Computed values

compound & space group & method & result \\
\hline
orthorhombic Ga$_{2}$InSc$_{6}$ & Immm & DFT (r2SCAN) & C$_{44}$ 42.3 GPa; C$_{55}$ 60.1 GPa; C$_{66}$ 61.8 GPa \\
monoclinic Hg$_{2}$SrO$_{2}$Cl$_{2}$ & P2$_{1}$/c & DFT (r2SCAN) & C$_{44}$ 19.9 GPa; C$_{55}$ 20.0 GPa; C$_{66}$ 25.7 GPa; C$_{15}$ -2.0 GPa; C$_{25}$ -2.8 GPa; C$_{35}$ 0.8 GPa \\
tetragonal Pt$_{2}$Mg$_{2}$La & I4/mmm & DFT (r2SCAN) & C$_{11}$ 120 GPa; C$_{12}$ 71.2 GPa; C$_{13}$ 74.3 GPa; C$_{33}$ 149 GPa; C$_{44}$ 16.5 GPa; C$_{66}$ 32.2 GPa \\
orthorhombic Zn$_{2}$Ag$_{2}$Ba$_{3}$ & Immm & DFT (r2SCAN) & C$_{11}$ 31.5 GPa; C$_{12}$ 23.0 GPa; C$_{13}$ 16.2 GPa; C$_{22}$ 37.7 GPa; C$_{23}$ 23.4 GPa; C$_{33}$ 22.9 GPa \\
orthorhombic Mg$_{5}$La$_{6}$Sb & Cmmm & DFT (r2SCAN) & C$_{11}$ 75.5 GPa; C$_{12}$ 7.4 GPa; C$_{13}$ 33.9 GPa; C$_{22}$ 74.8 GPa; C$_{23}$ 30.7 GPa; C$_{33}$ 48.9 GPa \\
YCoRu2Ga4 & R-3m & DFT (r2SCAN) & C$_{11}$ 259 GPa; C$_{12}$ 115 GPa; C$_{13}$ 74.9 GPa; C$_{33}$ 142 GPa; C$_{44}$ 66.0 GPa; C$_{14}$ -37.7 GPa \\
monoclinic La$_{6}$Ge$_{2}$TeSe$_{3}$ & C2/m & r²SCAN+rVV10 & C$_{46}$ -10.2 GPa \\
orthorhombic Os$_{4}$Y$_{3}$Si$_{12}$ & Cmce & DFT (r2SCAN) & C$_{11}$ 334 GPa; C$_{12}$ 96.6 GPa; C$_{13}$ 95.9 GPa; C$_{22}$ 330 GPa; C$_{23}$ 72.3 GPa; C$_{33}$ 330 GPa \\
rhombohedral Ag$_{6}$TeO$_{6}$ (silver orthotellurate) & R$\bar{3}$ & DFT (r2SCAN) & C$_{15}$ 1.3 GPa \\
Sr2Pt2GaSn3 & Cm & DFT (r2SCAN) & C$_{11}$ 71.9 GPa; C$_{12}$ 40.6 GPa; C$_{13}$ 28.9 GPa; C$_{22}$ 129 GPa; C$_{23}$ 75.4 GPa; C$_{33}$ 98.4 GPa \\
monoclinic Al$_{3}$Ni$_{2}$Ca$_{2}$ & C2/m & DFT (r2SCAN) & C$_{46}$ 3.2 GPa \\
Pd6CuSn2 & P42/mnm & DFT (r2SCAN) & C$_{11}$ 255 GPa; C$_{12}$ 105 GPa; C$_{13}$ 138 GPa; C$_{33}$ 209 GPa; C$_{44}$ 45.6 GPa; C$_{66}$ 19.8 GPa \\
trigonal Cs$_{2}$PoF$_{6}$ & P$\bar{3}$m1 & DFT (r2SCAN) & C$_{11}$ 39.2 GPa; C$_{12}$ 17.4 GPa; C$_{13}$ 16.9 GPa; C$_{33}$ 30.8 GPa; C$_{44}$ 14.2 GPa; C$_{14}$ -1.7 GPa \\
tetragonal Ni(VO)$_{2}$(PO$_{4}$)$_{2}$·4H$_{2}$O & I4/m & r²SCAN+U & C$_{16}$ 2.0 GPa \\
triclinic C$_{16}$H$_{20}$Cl$_{2}$FeMnN$_{6}$O$_{2}$ & P$\bar{1}$ & r²SCAN+rVV10 & C$_{11}$ 24.6 GPa; C$_{12}$ 5.4 GPa; C$_{13}$ 9.6 GPa; C$_{22}$ 32.9 GPa; C$_{23}$ 13.1 GPa; C$_{33}$ 30.3 GPa \\
monoclinic Ga$_{3}$Mg$_{9}$Ba & C2/m & DFT (r2SCAN) & C$_{11}$ 74.3 GPa; C$_{12}$ 23.6 GPa; C$_{13}$ 23.0 GPa; C$_{22}$ 77.6 GPa; C$_{23}$ 22.9 GPa; C$_{33}$ 82.4 GPa \\
orthorhombic Pt$_{5}$FeMg$_{2}$ & Pbam & DFT (r2SCAN) & C$_{11}$ 309 GPa; C$_{12}$ 98.4 GPa; C$_{13}$ 155 GPa; C$_{22}$ 301 GPa; C$_{23}$ 160 GPa; C$_{33}$ 245 GPa \\
tetragonal Co$_{2}$BaP$_{4}$ & I4/mmm & DFT (r2SCAN) & C$_{11}$ 197 GPa; C$_{12}$ 72.6 GPa; C$_{13}$ 62.6 GPa; C$_{33}$ 196 GPa; C$_{44}$ 78.9 GPa; C$_{66}$ 51.1 GPa \\
rhombohedral PtFeBa$_{2}$O$_{6}$ & R$\bar{3}$m & r²SCAN+U & C$_{11}$ 211 GPa; C$_{12}$ 85.2 GPa; C$_{13}$ 79.7 GPa; C$_{33}$ 239 GPa; C$_{44}$ 30.8 GPa; C$_{14}$ -2.2 GPa \\
monoclinic Au$_{2}$Cu$_{3}$La$_{2}$ & C2/m & DFT (r2SCAN) & C$_{11}$ 125 GPa; C$_{12}$ 72.1 GPa; C$_{13}$ 50.1 GPa; C$_{22}$ 129 GPa; C$_{23}$ 59.3 GPa; C$_{33}$ 109 GPa \\
Bi2MoO6 & Pbca & DFT (r2SCAN) & C$_{11}$ 170 GPa; C$_{12}$ 2.2 GPa; C$_{13}$ 27.7 GPa; C$_{22}$ 141 GPa; C$_{23}$ -0.3 GPa; C$_{33}$ 92.9 GPa \\
monoclinic SnZrSr$_{2}$O$_{6}$ & P2$_{1}$/c & DFT (r2SCAN) & C$_{11}$ 273 GPa; C$_{12}$ 114 GPa; C$_{13}$ 108 GPa; C$_{22}$ 273 GPa; C$_{23}$ 93.8 GPa; C$_{33}$ 287 GPa \\
monoclinic Sn$_{3}$MgSc$_{2}$ & C2/c & DFT (r2SCAN) & C$_{11}$ 111 GPa; C$_{12}$ 34.7 GPa; C$_{13}$ 50.9 GPa; C$_{22}$ 166 GPa; C$_{23}$ 24.8 GPa; C$_{33}$ 107 GPa \\
orthorhombic Ga$_{3}$CoHf$_{4}$ & Pmm2 & DFT (r2SCAN) & C$_{44}$ 80.8 GPa; C$_{55}$ 76.4 GPa; C$_{66}$ 135 GPa \\